Calculated properties

WTeCrMoSe12 in #75 / PET-OMAD-S (machine-learned potential) / frequency of the lowest Γ-point optical mode (negative values denote imaginary frequencies): -38.33 1/cm
Al2V3Mo3 in #25 / GGA-PBEsol / density of electronic states g(E) within roughly 0.2 eV on either side of the Fermi level: 1.011 states/eV per atom